Calculated properties

MACE-MPA-0 (machine-learned potential) gives a neutral Zn-on-Cd antisite (Zn_Cd) in ordered Zn0.25Cd0.75Se (space group P-43m, cubic) (32 atoms per supercell, pure elements as reference) a defect formation energy of -0.10 eV.